First-principles data

Crystal	Case	Method	Remark	Result
gas-phase oxidative addition TaHCp2 + HI → TaH2Cp2I	-	PW6B95-D3(BJ)//ωB97X-D3(BJ)	the same calculation in ωB97M-V missed its lab check on transition metals' reaction enthalpies; strong spin-orbit coupling is left out	reaction enthalpy ΔH$_{r}$ (298 K) -226.6 kJ/mol
Cl + Si(CH$_{3}$)$_{4}$ → HCl + Si(CH$_{2}$)(CH$_{3}$)$_{3}$ (abstraction, gas phase)	-	ωB97M-V//ωB97X-D3(BJ)	-	reaction enthalpy ΔH$_{r}$ (298 K) -6.4 kJ/mol; Gibbs free energy of reaction at 100 °C and 1 bar -26.5 kJ/mol; Gibbs free energy of reaction at 200 °C and 1 bar -31.7 kJ/mol; Gibbs free energy of reaction at 300 °C and 1 bar -36.9 kJ/mol; Gibbs free energy of reaction at 400 °C and 1 bar -42.0 kJ/mol
the gas-phase ligand exchange Ta(CH3)3Cl2 + Zn(C2H5)2 → Ta(C2H5)(CH3)2Cl2 + Zn(C2H5)(CH3)	-	PW6B95-D3(BJ)//ωB97X-D3(BJ)	not checked against measurements	reaction enthalpy ΔH$_{r}$ (298 K) -13.7 kJ/mol
insertion reaction RhCl₃ + SiHCl → Rh(SiHCl₂)Cl₂ in the gas phase	-	CCSD(T)//ωB97X-D3(BJ)	the same calculation in ωB97M-V missed its lab check on transition metals' reaction enthalpies; a ground state's spin is unsure	reaction enthalpy ΔH$_{r}$ (298 K) -372.3 kJ/mol
gas-phase protolysis RuCp2 + CH3SH → Ru(CH3S)Cp + CpH	-	PW6B95-D3(BJ)//ωB97X-D3(BJ)	the same calculation in ωB97M-V missed its lab check on transition metals' reaction enthalpies	reaction enthalpy ΔH$_{r}$ (298 K) 210.7 kJ/mol
the gas-phase protolysis Pt(MeCp)(CH3)2(NH2) + NH3 → Pt(MeCp)(CH3)(NH2)2 + CH4	-	ωB97M-V//ωB97X-D3(BJ)	this method missed its lab check on transition metals' reaction enthalpies	reaction enthalpy ΔH$_{r}$ (298 K) 31.0 kJ/mol; Gibbs free energy of reaction at 100 °C and 1 bar 35.6 kJ/mol; Gibbs free energy of reaction at 200 °C and 1 bar 36.7 kJ/mol; Gibbs free energy of reaction at 300 °C and 1 bar 37.7 kJ/mol; Gibbs free energy of reaction at 400 °C and 1 bar 38.7 kJ/mol
gas-phase ligand exchange Hf(N(CH3)2)4 + AlI3 → Hf(N(CH3)2)3I + Al(N(CH3)2)I2	-	PBE0-D3(BJ)//ωB97X-D3(BJ)	not checked against measurements	reaction enthalpy ΔH$_{r}$ (298 K) -67.7 kJ/mol
gas-phase protolysis RuCp2 + CH3C(O)OH → Ru(CH3C(O)O)Cp + CpH	-	ωB97M-V//ωB97X-D3(BJ)	this method missed its lab check on transition metals' reaction enthalpies	reaction enthalpy ΔH$_{r}$ (298 K) 190.9 kJ/mol; Gibbs free energy of reaction at 100 °C and 1 bar 171.7 kJ/mol; Gibbs free energy of reaction at 200 °C and 1 bar 167.4 kJ/mol; Gibbs free energy of reaction at 300 °C and 1 bar 163.3 kJ/mol; Gibbs free energy of reaction at 400 °C and 1 bar 159.4 kJ/mol
reaction of Ru(cymene)(tmm) with CH$_{3}$ in the gas phase to form Ru(cyclo[C(CH(CH$_{2}$)(CH$_{3}$))CHCHC(CH$_{3}$)CHCH])(tmm) + CH$_{4}$	cymene: p-cymene, tmm: trimethylenemethane	PW6B95-D3(BJ)//ωB97X-D3(BJ)	the same calculation in ωB97M-V missed its lab check on transition metals' reaction enthalpies	reaction enthalpy ΔH$_{r}$ (298 K) -19.2 kJ/mol
gas-phase formation of Sc(PH$_{2}$)Br$_{2}$ and HBr from ScBr$_{3}$ and PH$_{3}$ by protonolysis	-	ωB97M-V//ωB97X-D3(BJ)	this method missed its lab check on transition metals' reaction enthalpies	reaction enthalpy ΔH$_{r}$ (298 K) 155.9 kJ/mol; Gibbs free energy of reaction at 100 °C and 1 bar 147.2 kJ/mol; Gibbs free energy of reaction at 200 °C and 1 bar 144.7 kJ/mol; Gibbs free energy of reaction at 300 °C and 1 bar 141.9 kJ/mol; Gibbs free energy of reaction at 400 °C and 1 bar 139.1 kJ/mol
gas-phase reaction SiH$_{3}$N(CH$_{3}$)$_{2}$ + In(CH$_{3}$)$_{3}$ → SiH$_{2}$(CH$_{3}$)(N(CH$_{3}$)$_{2}$) + InH(CH$_{3}$)$_{2}$	-	PBE0-D3(BJ)//ωB97X-D3(BJ)	not checked against measurements	reaction enthalpy ΔH$_{r}$ (298 K) -28.8 kJ/mol
gas-phase formation of Sn(CH$_{3}$S)Cl and HCl from SnCl$_{2}$ and CH$_{3}$SH by protonolysis	-	r²SCAN-D4//ωB97X-D3(BJ)	-	reaction enthalpy ΔH$_{r}$ (298 K) 30.8 kJ/mol
gas-phase reaction of the precursor Ir(hfac)(CO) with the co-reactant SiH$_{2}$Cl$_{2}$, giving Ir(SiH$_{2}$Cl)(hfac)Cl(CO) by oxidative addition	hfac: hexafluoroacetylacetonate	ωB97M-V//ωB97X-D3(BJ)	this method missed its lab check on transition metals' reaction enthalpies	reaction enthalpy ΔH$_{r}$ (298 K) -184.9 kJ/mol; Gibbs free energy of reaction at 100 °C and 1 bar -118.1 kJ/mol; Gibbs free energy of reaction at 200 °C and 1 bar -99.2 kJ/mol; Gibbs free energy of reaction at 300 °C and 1 bar -80.4 kJ/mol; Gibbs free energy of reaction at 400 °C and 1 bar -61.6 kJ/mol
gas-phase ligand exchange Rh(hfac)(CO)2 + SiH2Cl2 → RhCl(CO)2 + SiH2ClOC(CF3)(CHC(CF3)(O))	hfac: hexafluoroacetylacetonate	ωB97M-V//ωB97X-D3(BJ)	not checked against measurements	reaction enthalpy ΔH$_{r}$ (298 K) 108.9 kJ/mol; Gibbs free energy of reaction at 100 °C and 1 bar 95.8 kJ/mol; Gibbs free energy of reaction at 200 °C and 1 bar 92.5 kJ/mol; Gibbs free energy of reaction at 300 °C and 1 bar 89.3 kJ/mol; Gibbs free energy of reaction at 400 °C and 1 bar 86.1 kJ/mol
insertion channel of the gas-phase SiF$_{2}$ + Nb(CH$_{3}$)$_{3}$Cl$_{2}$ reaction leading to Nb(SiF$_{2}$CH$_{3}$)(CH$_{3}$)$_{2}$Cl$_{2}$	-	r²SCAN-D4//ωB97X-D3(BJ)	the same calculation in ωB97M-V missed its lab check on transition metals' reaction enthalpies	reaction enthalpy ΔH$_{r}$ (298 K) -172.2 kJ/mol
gas-phase ligand exchange between NbHCl$_{4}$ and BH$_{3}$ to form NbH$_{2}$Cl$_{3}$ and BH$_{2}$Cl	-	PW6B95-D3(BJ)//ωB97X-D3(BJ)	not checked against measurements	reaction enthalpy ΔH$_{r}$ (298 K) 33.2 kJ/mol